Simulation summary

orthorhombic HfSnO4 in #65, neutral Sn-site vacancy, 24 atoms/cell by r2SCAN => net spin magnetization integrated over the cell 4 μ_B, maximum local spin moment 0.690 μ_B
tetragonal ordered Zr0.2Ti0.8N(001) surface in #87, d_slab = 6.4 Å by PBE => E_vac − EF 2.7 eV
hexagonal boron nitride in #187, O-for-N substitution (site 1 of 2), substituted fraction x = 1/18 by LDA (remark: doubtful) => net spin magnetization integrated over the cell 0.394 μ_B, maximum local spin moment 0.015 μ_B
monoclinic niobium pentoxide in #11 by PBE (remark: doubtful) => directionally averaged hole effective mass (harmonic mean) 3.741 mₑ